| formula | space group | case | method | remark | ω_max(Γ) [1/cm] |
|---|---|---|---|---|---|
| Cd4HgSe2Te3 | R3m | in the HgZn4Se2Te3 lattice | PBEsol | without LO-TO splitting | 223 |
| Ba2SrCa | P4mm | - | PET-MAD-S 1.6 (machine-learned potential) | without LO-TO splitting | 123 |
| CoRhCaP2 | I-4m2 | - | r2SCAN | without LO-TO splitting | 359 |
| L12 Pt3Ti | Pm-3m | ε_[111] = +2%, uniaxial | PBEsol | without LO-TO splitting | 182 |
| La5YAu4In2 | I4mm | on the lattice of La5YAu4Ag2 | PET-OMat-S (machine-learned potential) | without LO-TO splitting | 149 |
| Ta4W | I4/m | - | r2SCAN | without LO-TO splitting | 166 |
| Al3Cu2Ti | P4/mmm | - | HSE06 | without LO-TO splitting | 315 |
| ordered Sn0.5Ge0.5O | P4mm | -4.5% biaxial strain parallel to (001), zero out-of-plane strain | LDA | without LO-TO splitting | 577 |
| Ti2SiGe | Pmmm | - | PET-OMAD-S (machine-learned potential) | without LO-TO splitting | 362 |
| Al2MgSe4 | I-42m | - | r2SCAN+D3(BJ) | without LO-TO splitting | 424 |
| BaIrSiO6 | P312 | +2% uniaxial strain along [11-20], other dimensions held | SevenNet-l3i5 (machine-learned potential) | without LO-TO splitting | 689 |
| CoCa3C4 | C2/m | (100)-plane biaxial strain: +1% | PET-OMat-S (machine-learned potential) | doubtful: it relaxed to a cell whose proportions differ from the given one's by over 8%; without LO-TO splitting | 1632 |